| crystal | system | method | remark | result |
|---|---|---|---|---|
| first transition state in the aqueous oxidation of the Si-Si bond of Si(SiH3)(PH2)(OH)-SiH3 (a cluster model of silicon with phosphorus) by HO2⁻ | 3 further explicit waters, etchant at 1 mol/L, multistep oxidation; at this point: Si-O forms | ωB97M-V/SMD//B3LYP-D4 | - | Si-Si Wiberg bond order (bond to the leaving group) 0.93; IAO-derived charge of the silicon center 0.71 e; intrinsic atomic orbital (IAO) charge of the departing silicon 0.33 e; WBI of the forming Si–O bond 0.15 |
| first transition state in the aqueous cleavage of the Si-Si bond of Si(SiH3)F2-SiH3 (a cluster model of silicon) by HF2⁻ | 3 further explicit waters, etchant at 1 mol/L, associative path; at this point: Si-F forms | ωB97M-V/SMD//B3LYP-D4 | the vibrations don't confirm a saddle | Si-Si Wiberg bond order (bond to the leaving group) 0.94; IAO-derived charge of the silicon center 1.17 e; intrinsic atomic orbital (IAO) charge of the departing silicon 0.35 e; WBI of the forming Si–F bond 0.18 |
| transition state in the aqueous cleavage of the Si-Si bond of SiH2(SiH3)-SiH3 (a cluster model of silicon) by acid hydrolysis with H3O⁺ | 3 further explicit waters, etchant at 1 mol/L, direct path with no adduct; at this point: Si-O forms, Si-Si breaks and 2 H transfers | ωB97M-V/SMD//B3LYP-D4 | - | Si-Si Wiberg bond order (bond to the leaving group) 0.30; IAO-derived charge of the silicon center 0.66 e; intrinsic atomic orbital (IAO) charge of the departing silicon 0.05 e; WBI of the forming Si–O bond 0.46 |
| intermediate in the aqueous cleavage of the Si-Si bond of Si(OH)3-SiH3 (a cluster model of silicon) by HF with HCl | 3 further explicit waters, etchant at 1 mol/L, its parts already together, associative path; at this point: adduct | ωB97M-V/SMD//B3LYP-D4 | - | Si-Si Wiberg bond order (bond to the leaving group) 0.88; IAO-derived charge of the silicon center 1.56 e; intrinsic atomic orbital (IAO) charge of the departing silicon 0.28 e; Wiberg index of the Si–F bond just formed 0.45 |
| second transition state in the aqueous cleavage of the Si-Si bond of Si(OH)3-SiH3 (a cluster model of silicon) by F⁻ | 4 further explicit waters, etchant at 1 mol/L, associative path; at this point: Si-Si breaks | ωB97M-V/SMD//B3LYP-D4 | - | Si-Si Wiberg bond order (bond to the leaving group) 0.26; IAO-derived charge of the silicon center 1.89 e; intrinsic atomic orbital (IAO) charge of the departing silicon -0.25 e |
| second transition state in the aqueous cleavage of the Si-Si bond of SiHF2-SiH3 (a cluster model of silicon) by F⁻ | 3 further explicit waters, etchant at 1 mol/L, associative path; at this point: Si-O forms | ωB97M-V/SMD//B3LYP-D4 | - | Si-Si Wiberg bond order (bond to the leaving group) 0.86; IAO-derived charge of the silicon center 1.37 e; intrinsic atomic orbital (IAO) charge of the departing silicon 0.24 e; WBI of the forming Si–O bond 0.20 |
| first transition state in the aqueous cleavage of the Si-Si bond of SiH2(OH)-SiH2PH2 (a cluster model of phosphorus-doped silicon) by HF2⁻ | 3 further explicit waters, etchant at 1 mol/L, associative path; at this point: Si-F forms and 2 H transfers | ωB97M-V/SMD//B3LYP-D4 | - | Si-Si Wiberg bond order (bond to the leaving group) 0.94; IAO-derived charge of the silicon center 0.90 e; intrinsic atomic orbital (IAO) charge of the departing silicon 0.33 e; WBI of the forming Si–F bond 0.16 |
| intermediate in the aqueous oxidation of the Si-Si bond of Si(OH)3-SiH3 (a cluster model of silicon) by HO2⁻ | no further explicit waters, etchant at 1 mol/L, multistep oxidation; at this point: adduct | ωB97M-V/SMD//B3LYP-D4 | - | Si-Si Wiberg bond order (bond to the leaving group) 0.82; IAO-derived charge of the silicon center 1.53 e; intrinsic atomic orbital (IAO) charge of the departing silicon 0.25 e |
| solute SiF3-Si(SiH3)3 in liquid H2O | reactant, before attack at the bond written as a dash | ωB97M-V/SMD//B3LYP-D4 | - | Si-Si Wiberg bond order (bond to the leaving group) 0.93; IAO-derived charge of the silicon center 1.72 e; intrinsic atomic orbital (IAO) charge of the departing silicon -0.29 e; HOMO energy level (E_HOMO) -10.088 eV; LUMO level (possibly a diffuse orbital) 0.757 eV |
| second transition state in the aqueous cleavage of the Si-Si bond of SiH(OSiH3)2-SiH3 (a cluster model of silicon's native oxide) by water | 3 further explicit waters, in pure water, associative path; at this point: Si-Si breaks | ωB97M-V/SMD//B3LYP-D4 | - | Si-Si Wiberg bond order (bond to the leaving group) 0.31; IAO-derived charge of the silicon center 1.55 e; intrinsic atomic orbital (IAO) charge of the departing silicon -0.20 e |
| first transition state in the aqueous oxidation of the Si-Si bond of SiH(OH)-SiH2 in the ring SiH(OH)(SiH2)4 (a cluster model of amorphous silicon) by HO2⁻ | 3 further explicit waters, etchant at 1 mol/L, multistep oxidation; at this point: Si-O forms | ωB97M-V/SMD//B3LYP-D4 | - | Si-Si Wiberg bond order (bond to the leaving group) 0.92; IAO-derived charge of the silicon center 0.77 e; intrinsic atomic orbital (IAO) charge of the departing silicon 0.16 e; WBI of the forming Si–O bond 0.20 |
| first transition state in the aqueous cleavage of the Si-Si bond of Si(SiH3)2(OH)-SiH3 (a cluster model of silicon) by NH3 | 3 further explicit waters, etchant at 1 mol/L, direct path with no adduct; at this point: Si-N forms and Si-Si breaks | ωB97M-V/SMD//B3LYP-D4 | - | Si-Si Wiberg bond order (bond to the leaving group) 0.07; IAO-derived charge of the silicon center 0.93 e; intrinsic atomic orbital (IAO) charge of the departing silicon -0.27 e; WBI of the forming Si–N bond 0.57 |
| solute SiH(OSiH3)(SiH3)-SiH3 in liquid H2O | reactant, before attack at the bond written as a dash | ωB97M-V/SMD//B3LYP-D4 | - | Si-Si Wiberg bond order (bond to the leaving group) 0.96; IAO-derived charge of the silicon center 0.69 e; intrinsic atomic orbital (IAO) charge of the departing silicon 0.36 e; HOMO energy level (E_HOMO) -9.360 eV; LUMO level (possibly a diffuse orbital) 0.817 eV |
| second transition state in the aqueous oxidation of the Si-Si bond of SiHF2-SiH3 (a cluster model of silicon) by HO2⁻ | 3 further explicit waters, etchant at 1 mol/L, multistep oxidation; at this point: Si-O forms and Si-O breaks | ωB97M-V/SMD//B3LYP-D4 | - | Si-Si Wiberg bond order (bond to the leaving group) 0.92; IAO-derived charge of the silicon center 1.29 e; intrinsic atomic orbital (IAO) charge of the departing silicon 0.37 e |
| first transition state in the aqueous cleavage of the Si-Si bond of Si(SiH3)2(OH)-SiH3 (a cluster model of silicon) by water (helped by F⁻) | 3 further explicit waters, etchant at 1 mol/L, direct path with no adduct; at this point: Si-O forms, Si-Si breaks and H transfer | ωB97M-V/SMD//B3LYP-D4 | - | Si-Si Wiberg bond order (bond to the leaving group) 0.07; IAO-derived charge of the silicon center 1.01 e; intrinsic atomic orbital (IAO) charge of the departing silicon -0.28 e; WBI of the forming Si–O bond 0.73 |
| the first intermediate in the aqueous cleavage of the Si-Si bond of Si(SiH3)2(OH)-SiH3 (a cluster model of silicon) by OH⁻ | 3 further explicit waters, etchant at 1 mol/L, associative path; at this point: adduct | ωB97M-V/SMD//B3LYP-D4 | - | Si-Si Wiberg bond order (bond to the leaving group) 0.74; IAO-derived charge of the silicon center 0.78 e; intrinsic atomic orbital (IAO) charge of the departing silicon 0.15 e |
| first intermediate in the aqueous cleavage of the Si-Si bond of Si(SiH3)F2-SiH3 (a cluster model of silicon) by HF | 6 further explicit waters, etchant at 1 mol/L, associative path; at this point: adduct | ωB97M-V/SMD//B3LYP-D4 | - | Si-Si Wiberg bond order (bond to the leaving group) 0.93; IAO-derived charge of the silicon center 1.19 e; intrinsic atomic orbital (IAO) charge of the departing silicon 0.33 e |
| second transition state in the aqueous oxidation of the Si-Si bond of Si(OSiH3)(SiH3)2-SiH3 (a cluster model of silicon under its native oxide) by H2O2 | 3 further explicit waters, etchant at 1 mol/L, multistep oxidation; at this point: Si-O forms, Si-Si breaks, O-O breaks and H transfer | ωB97M-V/SMD//B3LYP-D4 | - | Si-Si Wiberg bond order (bond to the leaving group) 0.64; IAO-derived charge of the silicon center 0.74 e; intrinsic atomic orbital (IAO) charge of the departing silicon 0.27 e |
| the first intermediate in the aqueous cleavage of the Si-Si bond of Si(NH2)3-SiH3 (a cluster model of silicon-rich nitride) by HF | 3 further explicit waters, etchant at 1 mol/L, associative path; at this point: adduct | ωB97M-V/SMD//B3LYP-D4 | - | Si-Si Wiberg bond order (bond to the leaving group) 0.86; IAO-derived charge of the silicon center 1.39 e; intrinsic atomic orbital (IAO) charge of the departing silicon 0.27 e; Wiberg index of the Si–O bond just formed 0.45 |
| second intermediate in the aqueous cleavage of the Si-Si bond of SiH(NH2)2-SiH3 (a cluster model of silicon-rich nitride) by HF2⁻ | 3 further explicit waters, etchant at 1 mol/L, associative path; at this point: adduct | ωB97M-V/SMD//B3LYP-D4 | - | Si-Si Wiberg bond order (bond to the leaving group) 0.79; IAO-derived charge of the silicon center 1.30 e; intrinsic atomic orbital (IAO) charge of the departing silicon 0.16 e |
| second transition state in the aqueous cleavage of the Si-Si bond of Si(SiH3)F2-SiH3 (a cluster model of silicon) by HF2⁻ | 3 further explicit waters, etchant at 1 mol/L, associative path; at this point: Si-F forms and H transfer | ωB97M-V/SMD//B3LYP-D4 | - | Si-Si Wiberg bond order (bond to the leaving group) 0.86; IAO-derived charge of the silicon center 1.28 e; intrinsic atomic orbital (IAO) charge of the departing silicon 0.24 e; WBI of the forming Si–F bond 0.18 |
| first intermediate in the aqueous cleavage of the Si-Si bond of SiH2F-SiH3 (a cluster model of silicon) by OH⁻ | 3 further explicit waters, etchant at 1 mol/L, associative path; at this point: adduct | ωB97M-V/SMD//B3LYP-D4 | - | Si-Si Wiberg bond order (bond to the leaving group) 0.94; IAO-derived charge of the silicon center 0.92 e; intrinsic atomic orbital (IAO) charge of the departing silicon 0.29 e; Wiberg index of the Si–O bond just formed 0.52 |
| first transition state in the aqueous cleavage of the Si-Si bond of Si(AsH2)(SiH3)(OH)-SiH3 (a cluster model of silicon with arsenic) by F⁻ | 3 further explicit waters, etchant at 1 mol/L, associative path; at this point: Si-F forms | ωB97M-V/SMD//B3LYP-D4 | - | Si-Si Wiberg bond order (bond to the leaving group) 0.94; IAO-derived charge of the silicon center 0.76 e; intrinsic atomic orbital (IAO) charge of the departing silicon 0.34 e; WBI of the forming Si–F bond 0.20 |
| the first transition state in the aqueous cleavage of the Si-Si bond of Si(OH)3-SiH3 (a cluster model of silicon) by water | 6 further explicit waters, in pure water, associative path; at this point: Si-O forms and H transfer | ωB97M-V/SMD//B3LYP-D4 | - | Si-Si Wiberg bond order (bond to the leaving group) 0.86; IAO-derived charge of the silicon center 1.53 e; intrinsic atomic orbital (IAO) charge of the departing silicon 0.24 e; WBI of the forming Si–O bond 0.42 |
| first transition state in the aqueous cleavage of the Si-Si bond of Si(SiH3)(OH)F-SiH3 (a cluster model of silicon) by OH⁻ | 3 further explicit waters, etchant at 1 mol/L, associative path; at this point: Si-O forms and 2 H transfers | ωB97M-V/SMD//B3LYP-D4 | - | Si-Si Wiberg bond order (bond to the leaving group) 0.92; IAO-derived charge of the silicon center 1.14 e; intrinsic atomic orbital (IAO) charge of the departing silicon 0.31 e; WBI of the forming Si–O bond 0.11 |
| second transition state in the aqueous oxidation of the Si-Si bond of SiH2-SiH2 in the ring SiH2(SiH2)4 (a cluster model of amorphous silicon) by HO2⁻ | 3 further explicit waters, etchant at 1 mol/L, multistep oxidation; at this point: Si-O forms, Si-Si breaks, O-O breaks and H transfer | ωB97M-V/SMD//B3LYP-D4 | - | Si-Si Wiberg bond order (bond to the leaving group) 0.71; IAO-derived charge of the silicon center 0.58 e; intrinsic atomic orbital (IAO) charge of the departing silicon 0.16 e |
| second transition state in the aqueous oxidation of the Si-Si bond of Si(OH)2F-SiH3 (a cluster model of silicon) by peracetic acid | 3 further explicit waters, etchant at 1 mol/L, multistep oxidation; at this point: Si-O forms, Si-Si breaks, O-O breaks and H transfer | ωB97M-V/SMD//B3LYP-D4 | - | Si-Si Wiberg bond order (bond to the leaving group) 0.69; IAO-derived charge of the silicon center 1.64 e; intrinsic atomic orbital (IAO) charge of the departing silicon 0.33 e |
| second transition state in the aqueous oxidation of the Si-Si bond of Si(SiH3)(SnH3)(OH)-SiH3 (a cluster model of SiGeSn) by peracetic acid | 3 further explicit waters, etchant at 1 mol/L, multistep oxidation; at this point: Si-O forms, Si-Si breaks, O-O breaks and 2 H transfers | ωB97M-V/SMD//B3LYP-D4 | - | Si-Si Wiberg bond order (bond to the leaving group) 0.80; IAO-derived charge of the silicon center 0.81 e; intrinsic atomic orbital (IAO) charge of the departing silicon 0.38 e |
| intermediate in the aqueous cleavage of the Si-Si bond of Si(SiH3)3-SiH3 (a cluster model of silicon) by HF2⁻ | 3 further explicit waters, etchant at 1 mol/L, associative path; at this point: adduct | ωB97M-V/SMD//B3LYP-D4 | - | Si-Si Wiberg bond order (bond to the leaving group) 0.97; IAO-derived charge of the silicon center 0.14 e; intrinsic atomic orbital (IAO) charge of the departing silicon 0.39 e; Wiberg index of the Si–F bond just formed 0.21 |
| the first transition state in the aqueous cleavage of the Si-Si bond of Si(SiH3)(CH3)(OH)-SiH3 (a cluster model of silicon with carbon) by water | 3 further explicit waters, in pure water, direct path with no adduct; at this point: Si-O forms, Si-Si breaks and H transfer | ωB97M-V/SMD//B3LYP-D4 | - | Si-Si Wiberg bond order (bond to the leaving group) 0.28; IAO-derived charge of the silicon center 1.28 e; intrinsic atomic orbital (IAO) charge of the departing silicon -0.20 e; WBI of the forming Si–O bond 0.60 |
| the first transition state in the aqueous oxidation of the Si-Si bond of Si(SiH3)2(OH)-SiH3 (a cluster model of silicon) by HO2⁻ | 1 further explicit water, etchant at 1 mol/L, multistep oxidation; at this point: Si-O forms | ωB97M-V/SMD//B3LYP-D4 | - | Si-Si Wiberg bond order (bond to the leaving group) 0.94; IAO-derived charge of the silicon center 0.59 e; intrinsic atomic orbital (IAO) charge of the departing silicon 0.35 e; WBI of the forming Si–O bond 0.12 |
| intermediate in the aqueous cleavage of the Si-Si bond of SiH(SiH3)2-SiH3 (a cluster model of silicon) by HF with acetic acid | 3 further explicit waters, etchant at 1 mol/L, its parts already together, associative path; at this point: adduct | ωB97M-V/SMD//B3LYP-D4 | - | Si-Si Wiberg bond order (bond to the leaving group) 0.81; IAO-derived charge of the silicon center 0.32 e; intrinsic atomic orbital (IAO) charge of the departing silicon 0.19 e; Wiberg index of the Si–F bond just formed 0.24 |